[GGA-PBEsol] Cd₂I₃Cl₃ [C2, no. 5]: computed band gap = 2.18 eV
[HSE] ZrCoNiGa [Imm2, no. 44]: computed band gap = 0.00 eV
[PBEsol+D3(BJ)] SrCO3 [R3m], +2% uniaxial strain along [1-100]: computed band gap = 4.42 eV
[HSE] ZnGeN2 [R-3m], +2% biaxial strain in the (10-10) plane: computed band gap = 1.73 eV [observed: unstrained ZnGeN2 (Pna21): band gap = 3.3 eV (approximate value)]